First-principles data

Crystal, Space group, Functional, Remark, Energy of mixing from SrAlSiN3 and SrAlSiP3 in the P21 structure [meV/atom]
Sr2Al2Si2P5N, "P1, no. 1", vdW-DF3-opt1, doubtful: it includes the strain energy of another functional's geometry, 26.41